{"compound": "Sr₀.₅Pb₀.₅Hf₀.₅Ti₀.₅O₃–CaTi₀.₅Hf₀.₅O₃ heterointerface (substrate: SrTiO₃(001))", "method": "a dielectric-dependent hybrid with spin–orbit coupling", "remark": "this method failed a lab check: barrier for electrons", "conduction band offset ΔEc (positive if lower in Sr₀.₅Pb₀.₅Hf₀.₅Ti₀.₅O₃) [eV]": 0.351}
{"compound": "Ru on 3C-SiC(001)", "method": "r2SCAN with HSE06 band edges", "remark": "this method failed its lab check", "Schottky barrier Φn [eV]": 0.59, "Schottky barrier Φp [eV]": 1.63}
{"compound": "B-terminated MgB₂ (0001) with an AgMg (110) overlayer", "method": "r2SCAN+rVV10", "reversible work per unit area to separate the interface into two free surfaces [J/m^2]": 3.17, "work of adhesion Wad (at most 2γ_metal) [J/m^2]": 2.18, "contact angle (CA) [°]": 0, "equilibrium interface separation deq [Å]": 1.88}
{"compound": "3C-SiC (100)/WRh₃ interface", "method": "DFT-r2SCAN", "interface energy [J/m^2]": 1.39}